Calculated properties

## Cl-covered Si(100) at 8.5 Cl atoms/nm², starting from the clean p(2×2) buckled-dimer surface, reaction HCl(g) → Cl(surface) + 1/2 H2(g), 1.18 nm² cell
rev-vdW-DF2//r²SCAN+rVV10 results
remark: r2SCAN+rVV10 missed its lab check on metals; a rebuilt layer, which a real surface needn't reach
mean reaction energy (from zero up to this coverage): -1.41 eV

## initially bare monoclinic HfO2(-111), after replacing 3.1 O per nm² by 2 F each, reaction O(surface) + 2 HF(g) → 2 F(surface) + H2O(g), 1.31 nm² cell
HSE06//r²SCAN+rVV10 results
remark: not checked against measurements
mean reaction energy (from zero up to this coverage): -2.08 eV
mean reaction energy (from 1.5 per nm² up to this coverage): -1.88 eV